## YAlO3 (C2/m)
MACE-MPA-0 (machine-learned potential) results
frequency of the lowest Γ-point optical mode (negative values denote imaginary frequencies): -130.8 1/cm

## cuprite-type silver oxide, -1.6% (110) biaxial strain
MACE-MPA-0+D3(BJ) (machine-learned potential) results
frequency of the lowest Γ-point optical mode (negative values denote imaginary frequencies): 25.00 1/cm

## rhombohedral Mg3Al2O6 (#160)
SevenNet-l3i5 (machine-learned potential) results
frequency of the lowest Γ-point optical mode (negative values denote imaginary frequencies): 83.60 1/cm

## GaBAs2 (R3m)
r2SCAN results
frequency of the lowest Γ-point optical mode (negative values denote imaginary frequencies): 90.61 1/cm

## In2GaAs3 (Imm2)
SevenNet-0 (machine-learned potential) results
frequency of the lowest Γ-point optical mode (negative values denote imaginary frequencies): 58.53 1/cm

## tetragonal strontium magnesium tungstate (#87), -3% biaxial strain parallel to (001), zero out-of-plane strain
r2SCAN results
frequency of the lowest Γ-point optical mode (negative values denote imaginary frequencies): 100.5 1/cm
⟨ε∞⟩: 4.110
n∞ (orientational average): 2.027
ne − no: 0.017

## Cd2TiO4 (Pbam)
PBE results
remark: doubtful
frequency of the lowest Γ-point optical mode (negative values denote imaginary frequencies): -159.9 1/cm

## HgZn2SeTe2 (P3m1)
Stillinger-Weber (force field) results
frequency of the lowest Γ-point optical mode (negative values denote imaginary frequencies): 41.12 1/cm